[PBEsol ΔSCF on r²SCAN+rVV10 geometries] α-cristobalite SiO₂(101) surface with 4.9 single silanol groups per nm², C atom (in C12H14Y; bonded to H, 2 C and Y; one of 8 alike) of the adsorbed product of the step O-H* + Y(MeCp)3 → O-Y(MeCp)2* + MeCpH, coverage 0.61 per nm² (remark: not checked against measurements; the product may have lower forms): core-level C 1s binding-energy shift (relative to C bonded to H, 2 C and Y in gaseous Y(MeCp)3, C-C 1.41 Å, C-Y 2.72 Å) = -0.19 eV